Computed values

Task: estimate the r²SCAN result for KEu(SO4)2·H2O (P2_1/c).
Answer: C44 27.7 GPa, C55 25.4 GPa, C66 15.3 GPa, C15 3.1 GPa, C25 -3.0 GPa and C35 9.4 GPa